{"formula": "rock-salt zirconium mononitride", "xc": "optB88-vdW", "remark": "without LO-TO splitting", "top optical phonon [cm⁻¹]": 483}